rev-vdW-DF2 run on CH2CHC* → CHCHC* + H* on the Si-terminated C54-TiSi2(111) surface finished: C-H bond length in the transition state (breaking bond) = 1.72 Å, magnitude of the imaginary frequency at the transition state in the rigid-slab approximation = 986 cm-1, net adsorbate charge at the transition state from Bader analysis = -2.66 e, ZPE(TS) − ZPE(reactant state) = -0.18 eV
GGA-PBEsol run on Pt3In7 (space group Im-3m), r2SCAN structure finished: ⟨v_F⟩ = 8.95 ×10⁵ m/s
CCSD(T)//ωB97X-D3(BJ) run on gaseous Co(OMe)2, name: dimethoxocobalt (remark: not checked against measurements; spin-contaminated) finished: vertical EA = 0.92 eV, adiabatic electron affinity = 1.18 eV, VDE of the anion = 1.67 eV
PBEsol on r2SCAN geometries run on an extra In atom in hydrogenated amorphous silicon carbonitride (SiCN:H) with 39% H, charge +3, Fermi level at mid-gap, mean over cells' lowest sites (remark: not checked against measurements; the glass is a bond-switching model) finished: solution energy referenced to bulk In = 6.23 eV, insertion energy relative to an isolated In atom = 3.51 eV
r²SCAN run on Si at the Σ3 (111)[1-10] symmetric tilt grain boundary in fcc Al, substituting for Al 2.3 Å from the boundary plane, one solute atom per 0.83 nm² (remark: this method missed its lab check) finished: solute segregation energy, referenced to a substitutional site in bulk Al (negative values favour segregation) = 0.01 eV
PW6B95-D3(BJ)//ωB97X-D3(BJ) run on product complex of the gas-phase reaction Si(CH3)3(OCH3) + Si(OH)(NH2)3 → Si(CH3)3(OSi(NH2)3) + CH3OH, singlet; second reactant: a molecular model of a silanol on nitride; surface modeled: silicon nitride (remark: not checked against measurements) finished: enthalpy at 298 K with respect to the infinitely separated reactants = -53.1 kJ mol⁻¹
rev-vdW-DF2 run on Zn(hfac) adsorbed on Cu(111), hfac: hexafluoroacetylacetonate finished: net QTAIM charge on the adsorbate = 0.03 e, ΔΦ_ads at an area of 1.41 nm² per adsorbate = 0.12 eV, maximum harmonic vibrational wavenumber of the adsorbate = 3162 cm-1
RPBE//rev-vdW-DF2 run on reaction Rh(CH2CHCHCH2)(Cp)* + O* → Rh(CH2CHCCH2)(Cp)* + OH* on Rh(211) finished: barrier height from the separately adsorbed reactants = 1.44 eV